DFT results

Formula, Symmetry, System, Method, Work function [eV]
Co3PdNi2, P4/mmm, "(110) surface, 3.5 Å film", r2SCAN, 4.7
Pd5Ag, No. 65, "(010) face, 17.6-Å-thick slab", vdW-DF3-opt2, 5.5
MgSc5Se6, No. 12, "(010) face, 17.2-Å-thick slab", GAM, 3.0
Ni2InGa2, -, "(10-10) thin film, around 11 Å in thickness, indices relative to the ordered structure's axes, outermost Ga exchanged for Al", LDA, 4.8
La5P4As, -, "(001) film, about 11 Å thick ({110} on the underlying cubic axes)", PBEsol, 3.3
Sc5NiAg4, No. 123, "(110) face, 6.9-Å-thick slab", PBEsol, 3.5
Sc3AsSe2, C2/m, "(010) surface, 5.7 Å film", r2SCAN, 3.5
Zr2Ni3CuGa2, No. 156, "(11-20) face, 10.2-Å-thick slab", vdW-DF3-opt2, 4.5